DFT results

With ωB97M-V/SMD//B3LYP-D4 with no outer waters, we obtain for [Cu(C6H5O7)(H2O)3]⁻(aq) (octahedral, doublet, ligand bound by 1 alcohol OH and 2 carboxyl O, protonated at coordinated alcohol O; ligand, in any protonation state: citrate) a highest occupied MO energy of -9.556 eV, an orbital energy of the possibly diffuse LUMO of -0.360 eV, a solvation energy ΔE_solv in implicit solvent of -449.0 kJ mol⁻¹ and a dipole moment about the center of mass of 21.85 D.
With r2SCAN, we obtain for an In atom (bonded to 6 O; 2.72 Å from the defect) at an O vacancy holding one H (charge +1; as H on metal; the missing O was bonded to 3 In and 1 Ga; nearest metals In at 2.2 Å, Ga at 2.3 Å, In at 2.3 Å, In at 2.7 Å and Ga at 3.6 Å) in amorphous InGaZnO4 (remark: not checked against measurements; a learned potential made the glass; without the cell's charged background, about 0.2 eV higher per unit of positive charge; with the core hole its sign may differ) an initial-state contribution to the In 1s binding energy shift from the average over In atoms in the defect-free film of 0.43 eV and an initial-state ΔBE(In 1s) vs. the same atom without the defect of 0.09 eV.
With PBE0-D3(BJ)//ωB97X-D3(BJ), we obtain for the gas-phase reaction Si(CH3)3(OCH3) + Si(O)(OSiH3)2 → Si(CH3)3(OSi(OCH3)(OSiH3)2) (second reactant: a molecular model of a silanone, which is an Si=O; surface modeled: silica) (remark: not checked against measurements) a molar reaction enthalpy Δ_rH at T = 298 K of -329.1 kJ mol⁻¹.
With r2SCAN, we obtain for an O atom (neighbours In at 2.15 Å (which has 5 O), In at 2.15 Å (5 O), In at 2.18 Å (5 O), In at 2.41 Å (5 O)) in amorphous In2O3 (defect-free, quenched sample 2) (remark: not checked against measurements; a learned potential made the glass) an initial-state contribution to the O 1s binding energy shift from the average over O atoms in the defect-free film of 0.21 eV.
With r2SCAN ΔSCF on r2SCAN+rVV10 geometries, we obtain for a Si atom (in C3H9Si; bonded to 3 C, and to 3 Co of the surface) of reacted SiHMe3 (split into C3H9Si (on Co) and H (on Co)) on adsorbate-free Co (0001) facet (coverage 1.19 per nm²) (remark: its lab check passed, but had no case like this; other products may be lower) a Si 2p3/2 core-electron binding energy (CEBE) from E_F on a scale anchored to one measured line of 99.37 eV.
With PBE0-D3(BJ)//ωB97X-D3(BJ), we obtain for the gas-phase reaction Si(CH3)3(N(CH3)2) + SiF(OH)(OSiH3)2 → Si(CH3)3(OSiF(OSiH3)2) + HN(CH3)2 (second reactant: a molecular model of a silanol beside a fluoride; surface modeled: silica) (remark: not checked against measurements) an activation enthalpy at 298 K relative to the separated reactants on the singlet surface of 15.1 kJ mol⁻¹.
With rev-vdW-DF2, we obtain for Mo((CH3)3CN)2(N(CH3)2)2 adsorbed on Mo(110) precovered with 4.6 CN per nm² (1.75 nm² cell) (remark: the surface itself rearranges; the layer rearranges into a higher form than its reference, and a lower one may exist) a Bader charge on the adsorbate (net) of -1.21 e, a change in work function due to adsorption of -1.14 eV and a highest-frequency harmonic mode of the adsorbate of 3150 cm^-1.
Calculations on the gas-phase dissociative ionization e⁻ + AsH2(OSiMe3) → AsH(OSiMe3)⁺ + H + 2 e⁻ with ωB97M-V//ωB97X-D3(BJ) (remark: not checked against measurements) yield a minimum energy thermochemically required for the reaction at 0 K of 10.51 eV.
Calculations on hexafluoroacetylacetone (enol) adsorbed on α-cristobalite SiO2(101) with 4.9 Si-CH3 per nm² (coverage 0.61 per nm², intact) with r2SCAN+rVV10 yield a slab deformation energy of 0.04 eV, a molecular deformation energy on adsorption of 0.03 eV, an interaction energy between the deformed adsorbate and the deformed surface of -0.54 eV and a nonlocal dispersion contribution to the adsorption energy of -0.37 eV.
Calculations on the first transition state in the aqueous cleavage of the Si-Ge bond of Si(OSiH3)(GeH3)2-GeH3 (a cluster model of SiGe under its native oxide) by water (3 further explicit waters, in pure water, direct path with no adduct; at this point: Si-O forms, Si-Ge breaks and H transfer) with ωB97M-V/SMD//B3LYP-D4 yield a Si-Ge Wiberg bond order (bond to the leaving group) of 0.56, an IAO atomic charge at the Si centre of 0.93 e, a partial charge on the leaving germanium from intrinsic atomic orbital analysis of -0.14 e and a Wiberg bond order (WBO) of the forming silicon–oxygen bond of 0.46.
With TASK, we obtain for O-deficient site (V_O) with 2 H added, close to the a-Al2O3/a-InGa3Zn2O8 interface (1.1 Å into the amorphous InGa3Zn2O8 from interface 1) (remark: one site in one model; one charge is only metastable; includes a wider rearrangement of the stack; the same calculation in HSE06 missed its lab check) a +2/+1 CTL referenced to the VBM of amorphous InGa3Zn2O8 of 4.39 eV.
Calculations on Al at the Σ3 (112)[1-10] symmetric tilt grain boundary in fcc Cu (substituting on the most open Cu site, one solute atom per 0.63 nm²) with r2SCAN (remark: this method missed its lab check) yield a ΔE_seg (bulk Cu substitutional reference, negative = exothermic segregation) of -0.09 eV.